Simulation summary

Calculations on CsNaHgSe2 (space group I-4m2) with DFT-PBEsol yield a hole mass (harmonic mean over directions) of 0.242 m_e, a shear modulus (Hill average) of 12.11 GPa, a Young's modulus (Hill average) of 30.60 GPa, an elastic constant C11 of 47.76 GPa and an elastic constant C12 of 11.82 GPa.
Calculations on monoclinic SnBa₄SiTe₈ (space group Pm) with DFT-PBEsol yield a hole mass (harmonic mean over directions) of 0.238 m_e.